First-principles data

According to GGA-PBEsol, the (11-20) surface of CuPt-ordered InGaAs2 (space group R3m) (4.2 Å film) has an ionization potential (IP) of 5.21 eV. According to HSE, an atomically thin sheet of tetradymite-type Sb2SeTe2 (space group R-3m, #166) (3 layers) has an ionization potential (IP) of 4.80 eV. According to PW91, the (100) surface of t-ZrO2 (7.2 Å film) has an ionization potential (IP) of 5.82 eV. At the HSE level, the (100) surface of ordered Sr0.5Ca0.5TiO3 (space group I-42m, #121) (10.8 Å film) shows an ionization potential (IP) of 7.28 eV.